Calculated properties

WC-type MoN [P-6m2, #187]
functional: PBE
average DOS within approximately ±0.2 eV of the Fermi level: 0.556 states/eV per atom
Fermi-surface average of v_F: 6.167 10⁵ m/s

ordered Sr0.5Ca2.5NbO4 [I4/mmm, #139]
functional: PBE
remark: doubtful: it includes the strain energy of another functional's geometry
formation energy referenced to the Pm-3m phases of Ca3NbO4 and Sr3NbO4: 12.05 meV/atom

rutile-type SiO2(100) surface, 6.3 Å thin film
functional: LDA
ionisation energy: 9.0 eV
experimental value: SiO2 (amorphous): ionisation energy 9.4 eV

Sn2SSe3 [Pc]
functional: r2SCAN+D3(BJ)
average layer spacing d_avg: 6.168 angstrom

WMoTe4 [P-6m2], neutral Te-on-Mo antisite, 24-atom cell, from the pure elements
functional: optB88-vdW
remark: doubtful: it includes the strain energy of another functional's geometry
defect formation energy: 3.2 eV

SnHfSe4 [P-3m1, #164], I dopant on a Se site (next to 3 Hf), 1 out of 16
functional: HSE06
remark: doubtful
net μ_spin per cell: 0.499 μ_B
maximum site-projected spin moment: 0.054 μ_B

Ni2B [I4/mcm, #140], Cu dopant on a Ni site, 1 out of 16
functional: PBEsol
average DOS within approximately ±0.4 eV of the Fermi level: 0.592 states/eV per atom

magnesite (MgCO3) [R-3c, #167], N dopant on an O site, 1 out of 18
functional: PBEsol
net μ_spin per cell: 1 μ_B
maximum site-projected spin moment: 0.536 μ_B

ordered PbS0.8Se0.2 [Immm, #71]
functional: HSE06@PBE
calculated minimum direct band gap: 0.815 eV

GaAl4As4Sb [R3m], (11-20) surface, 8.2 Å film
functional: PBEsol
surface energy γ: 0.7 J m-2

ordered InP0.2As0.4Sb0.4 [Cm, #8], neutral Sb-on-As antisite (site 2 of 2), cell size N_atoms = 30
functional: PBEsol
average outward breathing displacement of the defect's nearest neighbours: 0.135 angstrom
largest atomic shift in the host crystal: 0.153 angstrom

ZnCuO2 [P3m1, #156], P dopant on an O site (next to 3 Cu and 1 Zn), 1 out of 18
functional: SevenNet-0 (machine-learned potential)
substitution energy: 1.6 eV

Bi2Ni(001) surface [C2/m, #12], 16.4 Å thin film
functional: PBEsol
E_vac − E_F: 4.1 eV

ordered Sc0.75Al0.25N [P2/c, #13]
functional: r²SCAN
mean atomic volume: 11 Å3/atom

L12 PtCu3(111) surface, 8.5 Å thin film
functional: PBEsol
surface energy γ: 1.7 J m-2

HfWO4 [P21], neutral O vacancy (site 4 of 4), 24-atom cell, from the pure elements
functional: WC
remark: doubtful: it includes the strain energy of another functional's geometry
defect formation energy: 5.8 eV